According to HISS, O_N defect close to the pseudomorphic Al₀.₂₅Ga₀.₇₅N-on-GaN(0001) interface (3.4 Å into the Al0.25Ga0.75N from interface 1, the Ga face, (0001), of GaN against Al0.25Ga0.75N) (remark: one site in one model; shallow levels aren't counted) has a charge state stable throughout the band gap of GaN of 1 e. According to HSE06, a near-interface Si dangling bond (three N neighbours) with an extra H, Si₃N₄ on polar-face GaN (5.1 Å deep in a-Si₃N₄ on N-face GaN (0001̄), interface 2) (remark: one site in one model; shallow levels aren't counted; a lower structure may be missing; a form with H as a separate proton is probably lower) has a charge state stable throughout the band gap of GaN of 0.00 e. According to r2SCAN, an N vacancy with added O near the interface of Al2O3 on GaN(0001) (0.9 Å into the GaN from interface 2, the N face, (000-1), of GaN against Al2O3) (remark: one site in one model; shallow levels aren't counted) has a charge state stable throughout the band gap of GaN of 1 e. According to r2SCAN, the Se_N substitutional at a three-Ga-backed N dangling-bond site near a SiO₂/polar-face GaN interface (in the GaN, 1.1 Å away from interface 2 with SiO₂, nitrogen face (0001̄)) (remark: one site in one model; shallow levels aren't counted) has a charge state stable throughout the band gap of GaN of 0.00 e.